Mg2Hg2ZnSe5 (R3m) | LMBJ | hole effective mass (harmonic mean over directions): 0.364 m0